* In$_{2}$SbSe in P4/mmm, No. 123: WC (remark: doubtful) mean magnitude of the group velocity on the Fermi surface 9.757 10⁵ m/s
* Zr$_{4}$Mo in C2/m, No. 12: DFT-PBEsol bulk resistivity at room temperature 66.3 μΩ cm